GGA-PBEsol predicts that the band of the O-H stretch of weakly hydrogen-bonded OH bonded to Si (the 2nd highest in wavenumber of 3 such; one mode per cell) at the reacting site after the step Hf-O-H* + HfCl4 → Hf-O-HfCl3* + HCl (earlier: HfCl4 binds at O-H and loses Cl as HCl, then H2O replaces the grafted group's Cl with OH, releasing HCl (three times)) on hydroxylated α-cristobalite SiO$_{2}$(101) (single silanols, 4.9 OH/nm²) (1.6 nm² surface cell) (remark: such values missed their lab check in r2SCAN+rVV10; the product may have lower forms) has a harmonic normal-mode frequency of 3548 cm^-1.